## anti-Th3P4-type Bi$_{3}$La$_{4}$
r²SCAN+rVV10, quasi-harmonic to first order results
thermal pressure coefficient αK_T at room temperature calculated with r²SCAN: 1.60 MPa/K
Grüneisen γ (300 K, r²SCAN + dispersion correction): 1.30
vdW-corrected r2SCAN CLTE at room temperature, averaged over the three axes: 10.5 ×10⁻⁶ K⁻¹